DFT results

* KY₂AgS₄ (#160), element: Ag, temperature: 600, vacancies: 0: PET-MAD, by classical dynamics log10 of Ag's tracer diffusion coefficient (or its upper limit) at 600 K in the perfect crystal, in dynamics under a universal potential -4.77 cm²/s, log10 of Ag's ionic conductivity (or its upper limit) at 600 K in the perfect crystal, in dynamics under a universal potential -0.31 S/cm, activation energy of Ag's diffusion in the perfect crystal, in dynamics under a universal potential 0.15 eV